First-principles data

Compound & System & Method & Remark & Result \\
\hline
rock-salt MgO with 1 B on Mg sites and 1 N on O sites in a 16-formula-unit supercell & lowest-energy config. found, zero-stress cell, s.g. Cm, pc axes a ≤ b ≤ c, monodomain, const. strain, 0 K & DFT-PBEsol & not checked against measurements; r2SCAN+rVV10 misses the rise in permittivity seen in real (Be,Mg)O films & dielectric constant along c between fields of ±1 MV/cm 10.7; Pc(Ec = 1 MV/cm) − Pc(0) for a field along c 0.86 μC cm⁻²; volumetric capacitive energy density at 1 MV cm⁻¹ along c 0.43 J/cm³ \\
bare, unpassivated (-111) surface of the monoclinic polymorph of HfO₂ & N atom (bonded to 2 C and Sn, and to Hf of the surface; one of 2 alike) of intact adsorbed Sn(NMe2)4, areal coverage of 0.76 per square nanometer & HSE06 ΔSCF on r2SCAN+rVV10 geometries & its lab check passed, but had no case like this & N 1s binding energy (referenced to the vacuum level of the adsorbate-free surface, calibrated to one measured line) 403.24 eV \\
gas-phase reaction TaCl₅ + HBr → TaBrCl₄ + HCl & - & CCSD(T)//ωB97X-D3(BJ) & the same calculation in ωB97M-V missed its lab check on transition metals' reaction enthalpies & enthalpy of reaction at 298 K -0.6 kJ mol⁻¹ \\
Cl diffusion along the Σ5 (310)[001] symmetric tilt grain boundary in fcc Ag & - & RPBE & the same calculation in r2SCAN missed its lab check & segregation energy relative to the most stable site in bulk Ag (negative = favourable) -0.63 eV \\